DFT results

Formula  Space group  Theory  ⟨q_Bader⟩(Na) [e]  ⟨q_Bader⟩(Y) [e]  ⟨q_Bader⟩(S) [e]  ⟨q_Bader⟩(O) [e]
NaY(SO4)2  P21/m  r²SCAN  0.91  2.37  4.10  -1.44